First-principles data

Formula  Space group  Functional  Remark  ω_max(Γ) [cm-1]
K4PbP2  R-3m  GGA-PBEsol  without LO-TO splitting  236